Relaxed structures from a DFT study of Si on Se's site in free-standing monolayer 1T-HfSe2

They can include metastable forms and reference structures, such as a clean host or a free molecule. Learned potentials proposed many of the starting structures, and made any amorphous part.

A slab (Hf36Se71Si, charge +1, net moment 1 μB), relaxed in HSE06:
108
Lattice="22.623 0 0 -11.3115 19.5921 0 0 0 19" pbc="T T F"
Se 0.17 4.482 7.714
Se 18.524 4.534 7.685
Se -1.917 7.73 7.861
Se 1.996 7.695 7.947
Se 3.888 4.382 8.001
Se 16.834 7.704 7.989
Se -3.828 10.952 8.016
Se 0.021 10.955 7.978
Se 13.197 1.106 8.14
Se 17.035 1.056 8.078
Se 15.006 4.36 8.09
Se 5.696 7.605 8.119
Se 13.154 7.604 8.149
Se 7.554 10.839 8.124
Se 3.821 10.907 8.058
Se 15.022 10.898 8.097
Se 9.428 14.042 8.117
Se 5.68 14.134 8.087
Se 13.182 14.097 8.135
Se -5.692 14.175 8.116
Se -1.899 14.202 8.067
Se 1.903 14.186 8.064
Se 11.307 17.229 8.056
Se -3.789 17.44 8.13
Se -0.004 17.448 8.116
Se 3.787 17.426 8.08
Se 7.572 17.373 8.08
Se 1.77 1.036 8.224
Se 5.64 1.09 8.167
Se 9.42 1.104 8.178
Se 20.871 1.097 8.18
Se 7.546 4.341 8.187
Se 11.302 4.344 8.185
Se 9.424 7.588 8.182
Se 11.298 10.837 8.158
Se -7.569 17.409 8.162
Hf -1.98 3.768 8.878
Hf 2.031 3.401 9.381
Hf -3.855 6.7 9.424
Hf 0.028 6.696 9.361
Hf 16.962 3.317 9.493
Hf -1.895 9.882 9.481
Hf 1.893 9.867 9.549
Hf 15.102 0.002 9.641
Hf 3.8 6.612 9.642
Hf 16.934 9.849 9.609
Hf -3.771 13.101 9.621
Hf 0 13.107 9.593
Hf 3.768 13.076 9.628
Hf 1.891 16.344 9.645
Hf 5.649 16.295 9.635
Hf 7.551 19.508 9.642
Hf 11.321 -0.002 9.704
Hf 5.707 3.252 9.748
Hf 13.206 3.253 9.737
Hf 7.546 6.524 9.748
Hf 15.044 6.554 9.672
Hf 5.671 9.814 9.677
Hf 9.421 9.763 9.737
Hf 13.174 9.784 9.723
Hf 7.532 13.023 9.687
Hf 11.297 12.998 9.728
Hf 15.09 13.029 9.695
Hf 9.398 16.2 9.662
Hf 13.242 16.18 9.721
Hf -5.652 16.331 9.69
Hf -1.882 16.345 9.672
Hf 11.376 19.186 9.692
Hf -7.537 19.584 9.707
Hf -3.766 19.582 9.718
Hf 9.447 3.26 9.755
Hf 11.303 6.518 9.755
Si -1.093 1.907 10.408
Se -1.879 5.45 10.807
Se 19.186 2.255 11.02
Se 1.761 5.42 11.009
Se -0.032 8.703 11.035
Se 17.07 5.445 11.074
Se -3.738 8.713 11.083
Se -1.876 11.961 11.131
Se 15.216 2.205 11.183
Se 3.62 2.259 11.161
Se 5.59 5.461 11.249
Se 3.702 8.718 11.191
Se 15.124 8.702 11.224
Se -5.624 11.966 11.212
Se 1.866 11.973 11.158
Se 5.613 11.962 11.228
Se -3.764 15.232 11.225
Se 0.013 15.236 11.205
Se 3.774 15.239 11.199
Se 7.503 15.198 11.238
Se 9.387 18.347 11.234
Se 1.93 18.508 11.223
Se 5.689 18.504 11.204
Se 7.514 2.165 11.311
Se 11.332 2.161 11.295
Se 9.416 5.433 11.315
Se 13.239 5.442 11.279
Se 7.504 8.707 11.28
Se 11.311 8.697 11.307
Se 9.4 11.95 11.278
Se 13.211 11.946 11.273
Se -7.521 15.205 11.289
Se 11.301 15.175 11.257
Se -9.411 18.437 11.305
Se -5.681 18.506 11.272
Se -1.879 18.496 11.262

A slab (Hf36Se71Si), relaxed in HSE06:
108
Lattice="22.623 0 0 -11.3115 19.5921 0 0 0 19" pbc="T T F"
Se 3.717 4.323 7.832
Se 1.944 0.939 7.865
Se 5.687 1.064 7.886
Se 9.452 1.082 7.918
Se 7.513 4.337 7.902
Se 11.296 4.345 7.933
Se -0.102 4.479 7.866
Se 18.722 4.453 7.917
Se 5.628 7.602 7.901
Se 9.408 7.608 7.916
Se 13.176 7.617 7.94
Se -1.938 7.674 7.923
Se 1.88 7.658 7.885
Se 16.917 7.659 7.931
Se -3.786 10.904 7.927
Se 0.008 10.914 7.912
Se 3.777 10.91 7.917
Se 7.526 10.875 7.931
Se 11.3 10.867 7.939
Se 15.063 10.873 7.93
Se -5.647 14.127 7.927
Se 13.206 14.086 7.931
Se -1.864 14.163 7.919
Se 1.913 14.175 7.933
Se -7.519 17.342 7.923
Se 11.332 17.252 7.915
Se -3.741 17.408 7.913
Se 0.035 17.427 7.934
Se 13.245 1.091 7.955
Se 15.056 4.365 7.967
Se 9.424 14.122 7.965
Se 5.682 14.191 7.953
Se 3.822 17.446 7.977
Se 17.085 1.08 8.051
Se 7.593 17.522 8.05
Se 21.002 1.241 8.435
Hf 1.778 3.204 9.333
Hf 5.604 3.249 9.429
Hf 3.731 6.495 9.429
Hf 0.003 6.597 9.431
Hf -7.482 19.562 9.431
Hf 7.563 0.002 9.475
Hf 11.33 0.013 9.495
Hf 15.114 0.031 9.542
Hf 9.42 3.261 9.474
Hf 13.213 3.269 9.508
Hf -2.027 3.64 9.547
Hf 7.499 6.507 9.451
Hf 11.277 6.517 9.483
Hf 15.036 6.532 9.518
Hf 18.767 6.669 9.506
Hf -1.87 9.845 9.465
Hf 1.898 9.815 9.474
Hf 5.649 9.793 9.473
Hf 9.397 9.773 9.482
Hf 13.167 9.779 9.51
Hf 16.941 9.834 9.499
Hf 11.289 13.021 9.518
Hf 15.101 13.02 9.499
Hf -3.745 13.076 9.474
Hf 0.028 13.088 9.479
Hf 3.791 13.071 9.494
Hf 7.552 13.074 9.507
Hf 13.274 16.183 9.506
Hf -5.606 16.315 9.465
Hf -1.848 16.337 9.48
Hf 5.699 16.34 9.541
Hf 1.927 16.351 9.502
Hf -11.057 19.282 9.544
Hf 16.988 3.293 9.557
Hf 9.46 16.332 9.555
Hf 18.896 0.026 9.753
Si -0.4 1.945 10.596
Se 3.669 2.173 10.958
Se 7.491 2.179 11.008
Se 11.28 2.182 11.048
Se 1.831 5.357 10.957
Se 5.606 5.414 10.997
Se 9.387 5.433 11.03
Se 3.747 8.664 11.007
Se 7.513 8.678 11.029
Se 0.005 8.751 11.024
Se 5.644 11.943 11.046
Se -1.868 11.999 11.039
Se 1.898 11.987 11.04
Se -3.739 15.241 11.039
Se 0.02 15.25 11.046
Se -5.616 18.487 11.025
Se -1.867 18.508 11.041
Se 15.045 2.195 11.093
Se 13.163 5.451 11.066
Se 16.943 5.511 11.079
Se -1.887 5.641 11.125
Se 11.281 8.69 11.05
Se 15.066 8.726 11.06
Se -3.777 8.781 11.066
Se 9.416 11.94 11.065
Se -5.634 11.986 11.061
Se 13.205 11.95 11.06
Se -7.481 15.196 11.065
Se 3.787 15.245 11.066
Se 7.538 15.197 11.092
Se 11.359 15.183 11.078
Se -9.256 18.403 11.124
Se 1.9 18.514 11.067
Se 18.781 2.296 11.168
Se 9.494 18.382 11.166
Se 5.653 18.502 11.163

A slab (Hf36Se71Si, charge -1, net moment 1 μB), relaxed in HSE06:
108
Lattice="22.623 0 0 -11.3115 19.5921 0 0 0 19" pbc="T T F"
Se 5.648 1.064 7.948
Se 9.425 1.076 7.943
Se 13.197 1.076 7.942
Se 16.974 1.064 7.947
Se 0 4.401 7.867
Se 3.781 4.363 7.902
Se 7.549 4.357 7.927
Se 11.311 4.356 7.932
Se 15.073 4.357 7.925
Se 18.841 4.363 7.9
Se -1.892 7.635 7.934
Se 1.893 7.635 7.936
Se 5.654 7.63 7.944
Se 9.427 7.633 7.943
Se 13.195 7.633 7.942
Se 16.968 7.63 7.942
Se 1.88 1.046 7.967
Se 20.743 1.045 7.966
Se -3.771 10.893 7.967
Se 0 10.889 7.967
Se 3.771 10.893 7.969
Se 7.538 10.894 7.974
Se 11.311 10.902 7.972
Se 15.084 10.894 7.972
Se -1.887 14.145 7.977
Se 1.887 14.145 7.978
Se -5.658 14.153 7.984
Se 5.658 14.152 7.986
Se 9.424 14.162 8
Se 13.197 14.162 7.999
Se -7.546 17.411 7.993
Se -3.775 17.403 7.973
Se 0 17.405 7.967
Se 3.775 17.403 7.974
Se 7.545 17.41 7.994
Se 11.311 17.427 8.031
Hf 7.534 0.009 9.513
Hf 11.311 0.004 9.511
Hf 15.088 0.009 9.513
Hf -1.839 3.245 9.463
Hf 1.839 3.245 9.466
Hf 5.615 3.259 9.467
Hf 9.415 3.265 9.485
Hf 13.208 3.265 9.484
Hf 17.008 3.259 9.465
Hf -0.001 6.505 9.463
Hf 3.758 6.504 9.482
Hf 7.533 6.522 9.484
Hf 11.311 6.528 9.489
Hf 15.09 6.522 9.482
Hf 18.864 6.504 9.48
Hf -5.656 9.793 9.518
Hf -1.884 9.784 9.521
Hf 1.883 9.784 9.522
Hf 5.655 9.793 9.52
Hf 9.423 9.798 9.517
Hf 13.2 9.798 9.515
Hf -7.553 13.081 9.542
Hf -3.775 13.057 9.538
Hf 0 13.059 9.533
Hf 3.774 13.057 9.54
Hf 7.552 13.08 9.544
Hf 11.311 13.074 9.542
Hf -5.666 16.33 9.547
Hf -1.89 16.329 9.529
Hf 1.889 16.329 9.529
Hf 5.665 16.33 9.548
Hf 3.757 0.006 9.552
Hf 18.865 0.006 9.552
Hf -0.001 0.096 9.626
Hf -9.448 16.373 9.57
Hf 9.448 16.372 9.571
Se 7.541 2.19 11.043
Se 11.311 2.187 11.047
Se 15.081 2.191 11.042
Se -1.867 5.426 11.043
Se 1.866 5.426 11.044
Se 5.652 5.436 11.04
Se 9.424 5.441 11.045
Se 13.199 5.441 11.044
Se 16.971 5.437 11.037
Si -0.001 2.2 11.068
Se 3.788 2.204 11.053
Se 18.835 2.205 11.052
Se -3.769 8.683 11.06
Se -0.001 8.689 11.057
Se 3.768 8.683 11.062
Se 7.542 8.693 11.065
Se 11.312 8.696 11.063
Se 15.081 8.693 11.063
Se -5.653 11.958 11.087
Se -1.885 11.963 11.086
Se 1.884 11.963 11.087
Se 5.652 11.958 11.089
Se 9.427 11.963 11.093
Se 13.196 11.963 11.092
Se -7.529 15.228 11.109
Se -3.764 15.236 11.093
Se -0.001 15.237 11.086
Se 3.763 15.237 11.094
Se 7.528 15.228 11.11
Se 11.311 15.236 11.123
Se -9.386 18.503 11.133
Se -5.638 18.511 11.091
Se -1.882 18.511 11.073
Se 1.882 18.512 11.073
Se 5.638 18.512 11.091
Se 9.386 18.504 11.133

A slab (Hf36Se71Si, charge -1, net moment 1 μB), relaxed in HSE06:
108
Lattice="22.623 0 0 -11.3115 19.5921 0 0 0 19" pbc="T T F"
Se 3.721 4.326 7.835
Se 1.943 0.935 7.867
Se 5.687 1.065 7.876
Se 9.451 1.084 7.91
Se 13.244 1.091 7.946
Se 7.513 4.337 7.901
Se 11.296 4.349 7.93
Se -0.103 4.481 7.866
Se 18.727 4.452 7.919
Se 5.627 7.605 7.904
Se 9.406 7.609 7.911
Se 13.174 7.618 7.936
Se -1.937 7.678 7.922
Se 1.88 7.659 7.879
Se 16.917 7.66 7.917
Se -3.783 10.902 7.92
Se 0.008 10.913 7.912
Se 3.779 10.908 7.915
Se 7.528 10.874 7.935
Se 11.298 10.866 7.938
Se 15.062 10.873 7.924
Se -5.647 14.129 7.919
Se 13.206 14.086 7.918
Se -1.866 14.16 7.901
Se 1.911 14.175 7.93
Se -7.518 17.34 7.921
Se 11.333 17.258 7.922
Se -3.742 17.406 7.908
Se 0.036 17.424 7.928
Se 17.085 1.082 8.048
Se 15.059 4.364 7.963
Se 9.423 14.125 7.967
Se 5.682 14.188 7.95
Se 3.824 17.445 7.975
Se 7.594 17.519 8.051
Se 21.007 1.243 8.447
Hf 1.775 3.201 9.326
Hf 5.603 3.247 9.431
Hf 3.727 6.494 9.433
Hf 0.004 6.605 9.434
Hf -7.474 19.558 9.432
Hf 11.322 0.009 9.488
Hf 15.106 0.031 9.537
Hf 9.415 3.26 9.473
Hf 13.206 3.274 9.502
Hf 7.5 6.507 9.453
Hf 11.275 6.519 9.484
Hf 15.037 6.54 9.512
Hf 18.762 6.676 9.501
Hf -5.679 9.843 9.493
Hf -1.876 9.847 9.465
Hf 1.894 9.818 9.475
Hf 5.645 9.789 9.478
Hf 9.398 9.77 9.487
Hf 13.171 9.781 9.506
Hf -7.513 13.018 9.493
Hf 11.297 13.018 9.515
Hf -3.747 13.075 9.47
Hf 0.019 13.087 9.476
Hf 3.783 13.066 9.493
Hf 7.553 13.065 9.507
Hf 13.278 16.176 9.503
Hf -5.606 16.309 9.462
Hf -1.853 16.33 9.474
Hf 1.92 16.347 9.496
Hf 5.694 16.332 9.54
Hf -3.747 19.588 9.469
Hf 16.982 3.296 9.555
Hf -2.024 3.645 9.555
Hf 9.46 16.325 9.558
Hf -11.052 19.281 9.558
Hf 18.889 0.021 9.748
Si -0.39 1.952 10.599
Se 3.669 2.173 10.955
Se 7.495 2.18 11.006
Se 11.281 2.18 11.041
Se 1.831 5.355 10.957
Se 5.607 5.413 11.003
Se 9.387 5.432 11.03
Se 3.75 8.665 11.01
Se 7.513 8.677 11.033
Se 0.007 8.754 11.028
Se 5.643 11.945 11.046
Se -1.869 12.001 11.038
Se 1.896 11.989 11.048
Se -3.738 15.24 11.036
Se 0.023 15.252 11.042
Se -5.611 18.487 11.024
Se -1.866 18.506 11.044
Se 15.044 2.198 11.088
Se 13.165 5.451 11.068
Se 16.941 5.513 11.076
Se -1.888 5.646 11.13
Se 11.286 8.692 11.052
Se 15.068 8.727 11.056
Se -3.775 8.784 11.064
Se 9.419 11.941 11.071
Se -5.634 11.986 11.073
Se 13.208 11.951 11.057
Se -7.476 15.197 11.063
Se 3.786 15.245 11.065
Se 7.54 15.196 11.092
Se 11.361 15.181 11.079
Se -9.249 18.4 11.132
Se 1.898 18.516 11.062
Se 18.781 2.294 11.163
Se 9.491 18.385 11.165
Se 5.65 18.502 11.163

A slab (Hf36Se71Si, charge -2), relaxed in HSE06:
108
Lattice="22.623 0 0 -11.3115 19.5921 0 0 0 19" pbc="T T F"
Se 1.909 1.075 7.942
Se 5.65 1.074 7.917
Se 9.423 1.075 7.903
Se 13.201 1.075 7.904
Se 16.973 1.074 7.919
Se 20.714 1.075 7.943
Se 3.733 4.332 7.914
Se 7.533 4.342 7.886
Se 11.312 4.342 7.881
Se 15.091 4.342 7.888
Se 18.891 4.332 7.917
Se 0 4.381 7.943
Se -1.87 7.622 7.918
Se 1.87 7.622 7.917
Se 5.641 7.618 7.886
Se 9.422 7.616 7.864
Se 13.202 7.616 7.866
Se 16.983 7.618 7.888
Se -3.757 10.888 7.904
Se 0 10.885 7.922
Se 3.757 10.889 7.903
Se 7.531 10.891 7.881
Se 11.312 10.89 7.865
Se 15.093 10.89 7.882
Se -5.645 14.16 7.904
Se -1.882 14.151 7.917
Se 1.882 14.152 7.917
Se 5.646 14.16 7.903
Se 9.42 14.164 7.887
Se 13.203 14.164 7.887
Se -7.531 17.427 7.917
Se -3.77 17.415 7.921
Se 0 17.412 7.917
Se 3.771 17.416 7.922
Se 7.531 17.428 7.918
Se 11.312 17.459 7.915
Hf 5.581 3.262 9.446
Hf 9.404 3.264 9.441
Hf 13.218 3.264 9.442
Hf 17.042 3.262 9.448
Hf -3.73 6.468 9.448
Hf 3.731 6.469 9.446
Hf 7.521 6.519 9.418
Hf 11.312 6.524 9.415
Hf 15.103 6.519 9.42
Hf -5.643 9.778 9.442
Hf 5.643 9.779 9.44
Hf 9.42 9.8 9.414
Hf 13.203 9.8 9.415
Hf -7.551 13.082 9.441
Hf 7.55 13.082 9.441
Hf 11.311 13.085 9.419
Hf -9.461 16.393 9.446
Hf 9.461 16.393 9.447
Hf 3.73 0.024 9.504
Hf 7.521 0.012 9.481
Hf 11.312 0.009 9.47
Hf 15.103 0.012 9.483
Hf 18.894 0.024 9.506
Hf 0.001 6.484 9.505
Hf -1.885 9.773 9.483
Hf 1.885 9.773 9.482
Hf -3.778 13.057 9.47
Hf 0 13.054 9.476
Hf 3.778 13.058 9.469
Hf -5.676 16.339 9.482
Hf -1.892 16.331 9.476
Hf 1.892 16.331 9.476
Hf 5.676 16.339 9.482
Hf 0 0.144 9.602
Hf -1.76 3.194 9.603
Hf 1.761 3.194 9.602
Se 7.548 2.191 11.009
Se 11.311 2.19 11.002
Se 15.075 2.191 11.011
Se 5.662 5.446 11.002
Se 16.961 5.446 11.005
Se 9.427 5.453 10.983
Se 13.196 5.453 10.984
Se -3.786 8.707 11.011
Se 0.001 8.727 11.042
Se 3.787 8.707 11.009
Se 7.551 8.703 10.982
Se 11.311 8.708 10.97
Se 15.073 8.703 10.984
Se -5.667 11.967 11.003
Se -1.89 11.977 11.028
Se 1.891 11.977 11.028
Se 5.667 11.966 11.002
Se 9.435 11.967 10.983
Se 13.188 11.967 10.983
Se -7.549 15.225 11.01
Se -3.77 15.232 11.028
Se 0 15.239 11.029
Se 3.77 15.232 11.028
Se 7.55 15.225 11.01
Se 11.312 15.231 11.003
Se -5.639 18.494 11.041
Se -1.879 18.506 11.027
Se 1.879 18.506 11.028
Se 5.64 18.494 11.042
Si 0.001 2.177 11.136
Se 3.817 2.166 11.071
Se 18.807 2.166 11.072
Se -1.899 5.488 11.072
Se 1.9 5.488 11.071
Se -9.394 18.469 11.071
Se 9.395 18.469 11.072

A slab (Hf36Se71Si, charge +2), relaxed in rev-vdW-DF2:
108
Lattice="22.4991 0 0 -11.2495 19.4848 0 0 0 19" pbc="T T F"
Se 0.17 4.458 7.652
Se 18.405 4.519 7.656
Se -1.921 7.679 7.818
Se 1.997 7.652 7.904
Se 0.023 10.892 7.933
Se 16.939 1.049 8.041
Se 3.888 4.366 7.964
Se 16.729 7.663 7.974
Se 3.814 10.843 8.027
Se -3.821 10.885 7.98
Se -1.891 14.122 8.02
Se 1.897 14.105 8.021
Se 11.242 17.111 8.024
Se 3.768 17.33 8.046
Se 7.53 17.272 8.042
Se 1.772 1.026 8.141
Se 5.618 1.092 8.124
Se 9.369 1.108 8.146
Se 13.122 1.112 8.114
Se 20.753 1.105 8.142
Se 14.912 4.342 8.078
Se 5.674 7.563 8.105
Se 7.518 10.774 8.129
Se 14.924 10.832 8.097
Se 9.376 13.949 8.106
Se 13.103 14.014 8.123
Se -5.672 14.086 8.082
Se 5.657 14.052 8.062
Se -7.531 17.301 8.117
Se -3.767 17.345 8.089
Se -0.002 17.355 8.071
Se 7.508 4.324 8.172
Se 11.237 4.329 8.184
Se 9.376 7.552 8.187
Se 13.074 7.564 8.153
Se 11.234 10.772 8.166
Hf -1.968 3.757 8.835
Hf 2.021 3.384 9.324
Hf 0.026 6.668 9.325
Hf -3.837 6.662 9.42
Hf -1.881 9.83 9.444
Hf 16.877 3.3 9.486
Hf 1.886 9.815 9.52
Hf 15.02 -0.001 9.62
Hf 3.775 6.578 9.632
Hf -5.654 9.79 9.611
Hf -3.746 13.028 9.594
Hf 0.002 13.036 9.561
Hf 3.748 13.007 9.611
Hf 9.343 16.13 9.643
Hf 5.618 16.209 9.62
Hf -1.865 16.255 9.641
Hf 1.882 16.257 9.62
Hf 11.333 19.093 9.623
Hf 7.505 19.405 9.623
Hf 11.261 -0.001 9.685
Hf 5.676 3.233 9.744
Hf 13.143 3.233 9.748
Hf 14.955 6.52 9.687
Hf 5.641 9.765 9.684
Hf 11.227 12.928 9.75
Hf 7.493 12.958 9.698
Hf 15.01 12.95 9.698
Hf 13.177 16.085 9.719
Hf -5.611 16.242 9.659
Hf -7.485 19.472 9.664
Hf -3.74 19.476 9.692
Hf 9.401 3.243 9.761
Hf 7.497 6.484 9.762
Hf 11.238 6.476 9.78
Hf 9.366 9.703 9.764
Hf 13.096 9.732 9.752
Si -1.061 1.914 10.409
Se -1.857 5.411 10.797
Se 19.072 2.245 11.021
Se 1.737 5.374 10.987
Se -0.033 8.652 11.022
Se 3.581 2.238 11.136
Se 16.988 5.407 11.089
Se -3.705 8.667 11.081
Se -1.862 11.89 11.119
Se 1.848 11.905 11.149
Se 15.135 2.185 11.185
Se 3.665 8.668 11.192
Se -5.585 11.904 11.223
Se 5.571 11.9 11.248
Se -3.738 15.149 11.214
Se 0.011 15.148 11.188
Se 7.457 15.13 11.241
Se 3.749 15.156 11.199
Se 9.349 18.26 11.222
Se 1.919 18.4 11.22
Se 5.653 18.406 11.204
Se 7.465 2.14 11.312
Se 11.268 2.138 11.309
Se 5.547 5.425 11.265
Se 9.359 5.395 11.348
Se 13.169 5.408 11.312
Se 11.245 8.648 11.345
Se 7.453 8.659 11.314
Se 15.052 8.653 11.255
Se 9.343 11.894 11.315
Se 13.145 11.885 11.307
Se -7.47 15.132 11.286
Se 11.239 15.113 11.269
Se -9.366 18.361 11.285
Se -5.652 18.402 11.258
Se -1.871 18.388 11.253

A slab (Hf36Se71Si, charge +1, net moment 1 μB), relaxed in rev-vdW-DF2:
108
Lattice="22.4991 0 0 -11.2495 19.4848 0 0 0 19" pbc="T T F"
Se 18.523 4.464 7.802
Se 11.252 17.058 7.804
Se 1.95 1.02 7.863
Se 5.679 1.103 7.946
Se 3.776 4.345 7.913
Se -0.016 4.43 7.861
Se -1.917 7.631 7.919
Se 1.92 7.615 7.946
Se 0.019 10.849 7.942
Se -1.854 14.084 7.947
Se -7.475 17.256 7.918
Se -3.72 17.325 7.942
Se 9.397 1.101 7.992
Se 13.144 1.105 7.989
Se 16.935 1.08 7.979
Se 7.478 4.334 8.03
Se 11.218 4.334 8.028
Se 14.924 4.357 7.994
Se 5.618 7.556 8.029
Se 9.35 7.563 8.045
Se 13.078 7.574 8.025
Se 16.79 7.628 7.952
Se -3.779 10.84 7.953
Se 3.777 10.835 7.992
Se 7.487 10.795 8.028
Se 11.224 10.786 8.025
Se 14.957 10.8 7.982
Se -5.626 14.039 7.953
Se 9.361 13.993 7.994
Se 13.126 13.973 7.952
Se 1.903 14.084 7.967
Se 5.654 14.078 7.989
Se 0.024 17.339 7.967
Se 3.778 17.336 7.971
Se 7.528 17.373 7.98
Se 20.841 1.208 8.245
Hf -2.076 3.664 9.329
Hf -10.992 19.101 9.335
Hf 1.931 3.28 9.351
Hf -7.425 19.44 9.449
Hf 15.013 0.022 9.542
Hf 16.869 3.273 9.527
Hf 0 6.584 9.45
Hf 18.646 6.656 9.511
Hf -1.86 9.8 9.49
Hf 1.882 9.772 9.542
Hf -3.726 13.004 9.514
Hf 0.022 13.02 9.529
Hf 13.212 16.066 9.511
Hf -5.568 16.221 9.49
Hf -1.838 16.241 9.529
Hf 5.651 16.238 9.542
Hf 9.394 16.22 9.526
Hf 1.911 16.258 9.54
Hf -3.722 19.476 9.542
Hf 11.261 0.003 9.56
Hf 18.75 0 9.623
Hf 5.644 3.224 9.591
Hf 9.397 3.246 9.602
Hf 13.14 3.246 9.597
Hf 3.74 6.523 9.59
Hf 7.47 6.478 9.627
Hf 11.216 6.487 9.62
Hf 14.941 6.498 9.595
Hf 9.351 9.717 9.62
Hf 13.094 9.725 9.615
Hf 5.635 9.762 9.602
Hf 16.842 9.783 9.557
Hf 11.223 12.938 9.595
Hf 15.018 12.942 9.556
Hf 3.759 12.999 9.56
Hf 7.507 13.004 9.597
Si -0.492 1.881 10.38
Se 3.628 2.14 11.035
Se 1.793 5.32 11.036
Se 15.017 2.163 11.138
Se 18.777 2.274 11.074
Se 16.879 5.445 11.103
Se -1.891 5.52 11.071
Se -3.749 8.708 11.115
Se -0.017 8.681 11.085
Se -5.599 11.922 11.132
Se -1.864 11.921 11.097
Se 1.875 11.926 11.123
Se -7.457 15.131 11.114
Se 11.28 15.142 11.103
Se -3.733 15.158 11.096
Se 0.016 15.164 11.112
Se 3.771 15.181 11.123
Se 7.506 15.17 11.138
Se -9.288 18.334 11.072
Se -5.616 18.377 11.084
Se -1.859 18.393 11.123
Se 1.908 18.408 11.123
Se 5.657 18.421 11.149
Se 9.483 18.368 11.076
Se 7.462 2.13 11.153
Se 11.239 2.147 11.165
Se 5.577 5.385 11.166
Se 9.354 5.39 11.195
Se 13.118 5.407 11.185
Se 3.701 8.645 11.153
Se 11.229 8.648 11.198
Se 7.47 8.653 11.195
Se 15 8.674 11.157
Se 5.604 11.907 11.165
Se 9.366 11.904 11.185
Se 13.137 11.9 11.157

A slab (Hf36Se71Si), relaxed in rev-vdW-DF2:
108
Lattice="22.4991 0 0 -11.2495 19.4848 0 0 0 19" pbc="T T F"
Se 1.959 0.974 7.845
Se 18.58 4.442 7.837
Se 11.262 17.117 7.833
Se 5.673 1.082 7.895
Se 9.399 1.083 7.936
Se 3.705 4.304 7.854
Se 7.467 4.326 7.943
Se -0.053 4.456 7.851
Se -1.924 7.635 7.908
Se 1.897 7.619 7.9
Se 5.603 7.552 7.945
Se 16.814 7.624 7.926
Se -3.772 10.844 7.933
Se 0.013 10.85 7.92
Se 3.762 10.845 7.94
Se 14.97 10.807 7.94
Se -5.619 14.042 7.93
Se 13.134 13.996 7.923
Se -1.851 14.084 7.927
Se 1.902 14.088 7.942
Se -7.475 17.247 7.902
Se -3.721 17.317 7.915
Se 0.029 17.334 7.94
Se 13.163 1.093 7.952
Se 16.969 1.072 8.004
Se 11.225 4.324 7.953
Se 14.952 4.352 7.958
Se 9.353 7.566 7.954
Se 13.095 7.575 7.96
Se 7.481 10.807 7.955
Se 11.232 10.8 7.96
Se 9.369 14.02 7.957
Se 5.653 14.099 7.954
Se 3.787 17.34 7.962
Se 7.537 17.407 8.003
Se 20.854 1.216 8.331
Hf 1.834 3.223 9.381
Hf -2.04 3.639 9.441
Hf -0.007 6.564 9.428
Hf -10.992 19.148 9.435
Hf -7.443 19.443 9.421
Hf 7.519 0.005 9.508
Hf 11.262 0.01 9.521
Hf 15.026 0.033 9.537
Hf 5.595 3.225 9.492
Hf 9.389 3.247 9.519
Hf 13.154 3.244 9.538
Hf 16.9 3.278 9.529
Hf 3.716 6.481 9.495
Hf 7.453 6.468 9.522
Hf 11.213 6.484 9.531
Hf 14.946 6.493 9.545
Hf 18.658 6.642 9.504
Hf 9.347 9.716 9.531
Hf 13.096 9.727 9.549
Hf -1.852 9.797 9.478
Hf 1.889 9.756 9.513
Hf 5.632 9.756 9.522
Hf 16.848 9.778 9.524
Hf 11.221 12.946 9.544
Hf 15.017 12.95 9.521
Hf -3.725 13.004 9.496
Hf 0.028 13.02 9.507
Hf 3.765 12.996 9.524
Hf 7.513 13.019 9.54
Hf 13.206 16.085 9.5
Hf -5.566 16.23 9.473
Hf -1.834 16.246 9.504
Hf 5.668 16.244 9.538
Hf 9.415 16.247 9.527
Hf 1.924 16.265 9.522
Hf 18.773 0.014 9.702
Si -0.433 1.913 10.488
Se 3.644 2.147 11.011
Se 1.808 5.327 11.014
Se 7.45 2.154 11.076
Se 11.225 2.163 11.101
Se 14.985 2.172 11.12
Se 18.713 2.281 11.135
Se 5.578 5.384 11.079
Se 9.346 5.395 11.103
Se 13.104 5.413 11.118
Se 16.862 5.46 11.091
Se -1.879 5.567 11.11
Se 3.717 8.621 11.08
Se 7.471 8.643 11.104
Se 11.218 8.642 11.115
Se -3.756 8.715 11.097
Se -0.007 8.689 11.062
Se 14.987 8.676 11.106
Se -5.603 11.921 11.102
Se -1.861 11.925 11.078
Se 1.887 11.924 11.09
Se 5.612 11.888 11.104
Se 9.366 11.89 11.119
Se 13.132 11.89 11.105
Se -7.455 15.123 11.093
Se 7.5 15.14 11.12
Se 11.286 15.121 11.088
Se -3.728 15.16 11.075
Se 0.016 15.165 11.088
Se 3.77 15.17 11.1
Se -9.242 18.322 11.105
Se 9.458 18.313 11.133
Se -5.603 18.381 11.056
Se -1.855 18.404 11.086
Se 1.897 18.412 11.098
Se 5.635 18.408 11.167
